1. Zr-site vacancy at the Al/Zr-terminated surface of the CrB-type ZrAl(111) slab, bulk-truncated surface, most stable termination: PBEsol (remark: the same calculation in r2SCAN missed its lab check on pure metals' adatoms; its lowest form is Al vacancy plus Al on Zr's site; a lower path may exist) energy barrier to migration at right angles to [10-1] 1.92 eV, total activation energy of diffusion (E_form + E_mig), direction perpendicular to [10-1], stoichiometric crystal at 300 °C 2.69 eV, barrier height for diffusion across [10-1] (lowest metastable state on the path taken as zero) 1.59 eV
2. low-density amorphous InGaZnO4 (4.75 g/cm³), In atom (bonded to 4 O and 1 H; to 5 O without the defect; 2.07 Å from the defect) at an O vacancy holding two H (charge +2; as one H on metal and a hydroxyl; the missing O was bonded to 1 In, 1 Ga and 1 Zn; nearest metals Ga at 1.8 Å, In at 2.1 Å, Zn at 2.6 Å, Ga at 3.1 Å and Zn at 3.8 Å): r2SCAN (remark: such values missed their lab check, which had only other elements; a learned potential made the glass) nuclear quadrupole interaction constant C_Q(¹¹⁵In) 177 MHz, EFG asymmetry parameter η 0.17
3. bare Cu(111), reaction 2 CH3SO3* → C2H6SO3* + SO3* at a full inhibitor layer of methanesulfonic acid (bound by MeSO3H → CH3SO3* + ½ H2; 5.4 per nm²), 1.48 nm² cell: transition-state theory on optB88-vdW//r2SCAN+rVV10 (remark: r2SCAN+rVV10 missed its lab check on layers' densities and losses; with estimated vibrations) log10 of the forward rate constant in s⁻¹ at 250 °C -3.2
4. reaction Ru(C6H6)(tmm)(g) + 2 CH3OH(g) → Ru(s) + 5 C2H4(g) + 2 CO(g), tmm: trimethylenemethane: RPBE//rev-vdW-DF2 (remark: this method missed its lab check, putting depositions too far uphill) ΔE_elec of reaction 1.60 eV, Gibbs free energy change at 200 °C for gaseous reactants and products each at 1 bar -1.98 eV, Gibbs free energy change at 300 °C for gaseous reactants and products each at 1 bar -2.64 eV, Gibbs free energy change at 400 °C for gaseous reactants and products each at 1 bar -3.30 eV
5. Rh2Si [No. 62], vacancy-mediated Rh self-diffusion jump, migration path of length 2.77 Å and fractional vector [0.32, -0.5, 0.13], initial site Rh 4c with closest neighbor Si at 2.47 Å, final site Rh 4c with closest neighbor Si at 2.39 Å: LAK + a wind-force scattering model (remark: the same calculation in r2SCAN missed its lab check; its sign is often wrong in transition metals) wind effective charge–resistivity product K for current along the hop direction (negative if the atom is pushed with the electrons) -258 micro-ohm cm
6. c-BN, W in an interstitial position, at the global minimum of its migration energy profile: HSE06 (remark: a rival form or path lies close; not checked against measurements) relaxation volume in charge state +2 with the Fermi level at the valence band maximum 25.2 Å³, relaxation volume at charge +2, Fermi level at the bottom of the conduction band 26.2 Å³
7. gaseous CHF2, name: difluoromethyl radical: r2SCAN-D4//ωB97X-D3(BJ) (remark: not checked against measurements) vertical IE 10.10 eV, negative-ion vertical detachment energy 1.45 eV
8. clean Ru(0001) surface versus an a-SiO2 surface with 4.1 OH groups per nm², initial uptake of RuO4 after the inhibitor acetic acid (100 Pa; a full layer wherever it stays), precursor partial pressure 10 Pa: transition-state theory on r2SCAN+rVV10 (no better than guessing on published processes) (remark: this method missed its lab check on sticking probabilities; first steps on ideal surfaces, not a film's selectivity; one patch of a glass that a learned potential made; the limits are for a further step that takes 1 s or no time; the slab has a lower form; this approach missed its lab check on selectivity; uptake on Ru(0001) is rough) lower limit of log10 of the uptake-rate ratio Ru(0001)/SiO2 at 150 °C 6.1, lower limit of log10 of the uptake-rate ratio Ru(0001)/SiO2 at 250 °C 4.7, upper end of the range of log10(rate on Ru(0001) / rate on SiO2) for uptake at 150 °C 13.3, upper end of the range of log10(rate on Ru(0001) / rate on SiO2) for uptake at 250 °C 9.9
9. amorphous In-Ga-Zn oxide (In:Ga:Zn = 2:1:2), Zn atom (bonded to 4 O; 3.73 Å from the defect) at an O vacancy holding one H (charge -1; as H on metal; the missing O was bonded to 3 In and 1 Ga; nearest metals Ga at 1.6 Å, In at 2.2 Å, In at 2.4 Å, In at 2.5 Å and Ga at 3.4 Å): HSE06 on r2SCAN geometries (remark: such values missed their lab check; a learned potential made the glass; the structure isn't a minimum in HSE06; it may ionize in a larger cell; metals trap two of the electrons, and in HSE06 such forms are almost never as stable as charge +1) nuclear quadrupole coupling constant C_Q of ⁶⁷Zn 18.7 MHz
10. clean α-Al2O3(0001) surface, Cl atom (bonded to Al of the surface; Cl-surface Al 2.13 Å) of the adsorbed product of the step HfCl3* → HfCl2* + Cl* (earlier: HfCl4 dissociates at its bond to Cl), surface concentration Γ = 0.73 nm⁻²: PBEsol ΔSCF on r2SCAN+rVV10 geometries (remark: not checked against measurements; the product may have lower forms) EB(Cl 2p3/2) − EB(Cl 2p3/2, Cl bonded to Hf in HfCl4 gas) -2.96 eV
11. separation of gas-phase Ga(NCO) into neutral Ga and NCO fragments: PBE0-D3(BJ)//ωB97X-D3(BJ) (remark: not checked against measurements) bond strength (BDE, 0 K) 4.59 eV
12. gas-phase formation of HfF3I and HF from HfF4 and HI by protonolysis: CCSD(T)//ωB97X-D3(BJ) (remark: the same calculation in ωB97M-V missed its lab check on activation energies; the saddle lies below the separated products; its basis overbinds saddles with such heavy atoms, so the barrier is probably too low) enthalpy barrier at 298 K with respect to the free reactants on the singlet potential energy surface 26.7 kJ mol⁻¹
13. the reaction BHCl2* → BCl2* + H* on Rh(211): rev-vdW-DF2 (remark: this method missed its lab check) ETS − EIS, with the adsorbed reactant as initial state 0.14 eV, transition-state energy referenced to the vapor-phase reactant -1.93 eV
14. hydroxylated bixbyite In2O3(111) (3.4 bridging OH/nm²) after adsorption of 1.1 HCl/nm², A = 1.78 nm² per surface cell: r2SCAN+rVV10 (remark: a rebuilt layer, which a real surface needn't reach; from a provisional projection) ICOHP_avg,before of retained O–In back bonds for surface O that ends up bonded to 1 added H -4.17 eV, mean ICOHP of the intact O–In back bonds after modification, for surface O bonded to 1 added H -2.54 eV
15. HfO2:Si (Pca2₁, Si on 6.25% of cation sites), (001) layer under equibiaxial strain of -1%, one Hf30Si2O64 special quasi-random cell, domain-wall-free switching through Pbcm with oxygen displaced across the cation layers: r2SCAN+rVV10 mean distance moved by the anions relative to the cations 0.790 Å, path-averaged dynamical charge of the anion -2.03 e
16. isolated slab with 6 metal-atom layers built from bulk P21/c Hf0.5Zr0.5O2 in the (100) orientation, alternating Hf and Zr planes, 1 O replaced by NH per 27 Å² cell on each surface: HSE06 on r2SCAN+rVV10 geometries (remark: this method missed its lab check; sensitive to the arrangement of H; the k-mesh can miss a band edge) IP (bulk VBM, average of both sides) 7.03 eV
17. the gas-phase dissociation SiH3SiH → SiH + SiH3: B2GP-PLYP-D3(BJ)//ωB97X-D3(BJ) (remark: not checked against measurements) bond strength (BDE, 0 K) 2.57 eV
18. bare Co(0001), surface Co atom (bonded to 9 Co, and to F of the adsorbate; level with the adsorbate-free surface's top heavy atom; one of 6 alike) beside reacted ClF3 (split into Cl (on Co) and 3 × F (on Co)), coverage 1.19 per nm²: PBEsol ΔSCF on r2SCAN+rVV10 geometries (remark: its lab check passed, but had no case like this; other products may be lower; about the mean of a spin-split line) XPS chemical shift of Co 2p3/2 from the substrate component -0.17 eV
19. 4H-CSi [No. 186], F–F defect pair (F_C–F_i), lowest-energy configuration for each charge state: DD-r2SCAN (remark: not checked against measurements) defect relaxation volume for q = 0 11.7 Å³, biaxial strain coefficient of the formation energy, (001) plane, tensile strain positive, charge state q = 0 -300 meV/%, strain sensitivity of the defect formation energy under [100] uniaxial tensile stress, signed minimum over orientations (q = 0) -127 meV/%, highest slope of formation energy vs. tensile strain among defect orientations, uniaxial stress along [100], charge 0 -106 meV/%
20. gas-phase reaction AsH2(NiPr2) → AsH2 + NiPr2: a collision-limit estimate on ωB97M-V//PBE0-D3(BJ) (remark: not checked against measurements) maximum possible log10 k∞ at 200 °C, k∞ in s⁻¹ -4.2, maximum possible log10 k∞ at 300 °C, k∞ in s⁻¹ -0.2, maximum possible log10 k∞ at 400 °C, k∞ in s⁻¹ 2.6
21. β-Ga2O3, H substituting for O, O site with CN = 3 (two neighbors are tetrahedral Ga), charge state +1, carrier scattering omitted, defect density 1E20/cm3, direction-averaged: PBEsol (partly with r2SCAN force constants) + T-matrix and Boltzmann transport (remark: the same calculation in r2SCAN missed its lab check on dopants that give free carriers) phonon thermal conductivity at 300 K with the defect's mass mismatch but unchanged force constants 16.8 W/m·K
22. gas-phase reaction Ru(tmm)(CO)2 + C6H5OH → RuH(OC6H5)(tmm)(CO)2, second reactant: a molecular model of a phenolic hydroxyl; surface modeled: an oxidised carbon mask, or a resist; tmm: trimethylenemethane: PBE0-D3(BJ)//ωB97X-D3(BJ) (ωB97X-V for some structures) (remark: not checked against measurements; a species has a lower, rearranged form; a species is a high-lying triplet, not what would really form) ΔH of reaction at 298 K 141.8 kJ mol⁻¹
23. pristine W(110), reaction iPrOH → OiPr* + H* (by O-H scission; iPrOH = isopropanol), slab cell with a surface area of 1.13 nm²: optB88-vdW//r2SCAN+rVV10 (remark: not checked against measurements) ΔE_rxn (separated reactants → adsorbed products, surface annealed) -2.57 eV
24. pristine Mo(110), inhibitor layer of bis(dimethylamino)dimethylsilane (bound by SiMe2(NMe2)2 → SiC6H17N2* + ½ H2), slab cell with a surface area of 1.54 nm²: RPBE//r2SCAN+rVV10 (remark: r2SCAN+rVV10 missed its lab check on layers' densities and losses; the full layer is bonded otherwise than a lone molecule) ΔE_rxn per added molecule, 1.3 → 2 nm⁻² 1.95 eV
25. beta-Si3N4 (0001) with 6.0 OH and 6.0 NH groups per nm², MoOF4 adsorbed, slab cell with a surface area of 1.50 nm²: transition-state theory on optB88-vdW//r2SCAN+rVV10 (remark: not checked against measurements; includes a surface proton's move; the slab has a lower form) activation energy for molecular desorption from the Arrhenius equation at 250 °C 1.06 eV, log10 of the rate coefficient for molecular desorption in s⁻¹ at 150 °C 4.4, log10 of the rate coefficient for molecular desorption in s⁻¹ at 250 °C 6.9, log10 of the rate coefficient for molecular desorption in s⁻¹ at 350 °C 8.5, log10 of the rate coefficient for molecular desorption in s⁻¹ at 450 °C 9.7
26. heavily Te-doped 4H-SiC (P6_3mc) with 6.25% substitution on the Si sublattice (3.0×10²¹ cm⁻³), ordered array of neutral impurities on quasi-cubic (k) sites, 4 nearest-neighbor C, pure host's r2SCAN lattice, local symmetry C1h, spin-orbit coupling neglected: HSE06 on r2SCAN geometries (remark: not checked against measurements; its carriers are neither clearly free nor bound) calculated VBM-referenced mean energy of the in-gap impurity band (IB) for majority spin 2.24 eV, calculated in-gap impurity band minimum above the VBM (majority spin) 1.28 eV, calculated top of the majority-spin in-gap impurity band relative to the VBM 2.73 eV, occupation of the spin-up (majority) impurity band in the bandgap 98 %, Te contribution to the majority-spin impurity band in the band gap 35 %, combined contribution of the sites adjacent to the Te dopant to the spin-majority defect band in the gap 35 %
27. electron-attachment-induced OAc loss from gas-phase Ir(OAc)3 giving Ir(OAc)2⁻: PBE0-D3(BJ)//ωB97X-D3(BJ) (remark: not checked against measurements) 0 K thermochemical threshold energy 2.15 eV
28. amorphous HfO2 with 6.7 OH per nm², reaction Hf(NMe2)4 → HfC8H24N4(H)* (in which the surface's O-H bond parts, with what it took from the surface in brackets; Hf(NMe2)4 = tetrakis(dimethylamido)hafnium) at a full inhibitor layer of hexamethyldisilazane (bound by SiMe3(NHSiMe3) + H* → SiC3H9* + SiC3H11N; 2.5 per nm²), 1.19 nm² cell, gas at 10 Pa: transition-state theory on optB88-vdW//r2SCAN+rVV10 (remark: not checked against measurements; a product has no bond to the surface, and might desorb; one patch of a glass that a learned potential made; the product can fall back, so it assumes a further step that takes 1 s; with estimated vibrations) log10 of the net turnover frequency in s⁻¹ at 150 °C, neglecting competing reactions -10.8, log10 of the net turnover frequency in s⁻¹ at 250 °C, neglecting competing reactions -12.7, log10 of the net turnover frequency in s⁻¹ at 350 °C, neglecting competing reactions -14.0
29. Al [Fm-3m], free-standing 1.15 nm thick (111) film, 5 atomic layers, with 7.3 F atoms/nm² adsorbed in an ordered layer on the top face, 300 K, current along [10-1]: RPBE on rescaled r2SCAN geometries (remark: not checked against measurements) width-normalised ballistic conductance for a chemical potential shift of -0.2 eV 14.2 G₀/nm, width-normalised ballistic conductance for a chemical potential shift of -0.1 eV 14.8 G₀/nm, width-normalised ballistic conductance for a chemical potential shift of +0.1 eV 16.4 G₀/nm, width-normalised ballistic conductance for a chemical potential shift of +0.2 eV 16.9 G₀/nm
30. aqueous reaction between HF and Si(OH)3-CH(SiH3)2 (a cluster analogue of SiC or SiCO) that breaks the Si–C linkage, associative pathway, 3 additional explicit waters, etchant concentration 1 mol/L: LC-ωPBE-D3(BJ)/SMD//B3LYP-D4 (remark: this method missed its lab check; the change with temperature is unreliable) log10 of the Eyring rate constant per bond (s⁻¹) at 80 °C and 1 M etchant -10.5
31. Ni2Si2Zr [No. 139], Fuchs–Sondheimer p = 0, no grain-boundary scattering, averaged over orientations: r2SCAN with spin–orbit coupling + a Boltzmann size-effect model (remark: not checked against measurements; its bulk resistivity comes from a calculation that missed its lab check) thin-film resistivity at 295 K and 5 nm thickness 23.7 micro-ohm cm, thin-film resistivity at 295 K and 10 nm thickness 18.6 micro-ohm cm, thin-film resistivity at 295 K and 20 nm thickness 15.9 micro-ohm cm, thin-film resistivity at 295 K and 50 nm thickness 14.4 micro-ohm cm
32. SiCl3N(CH3)2 adsorbed on Ni-terminated δ-Ni2Si(100) (axes b < a < c): detailed balance with unit sticking on optB88-vdW//rev-vdW-DF2 (remark: the same calculation in rev-vdW-DF2 missed its lab check on binding energies) base-10 logarithm of the desorption rate constant in s⁻¹ at 200 °C 3.6, base-10 logarithm of the desorption rate constant in s⁻¹ at 300 °C 6.2, base-10 logarithm of the desorption rate constant in s⁻¹ at 400 °C 8.0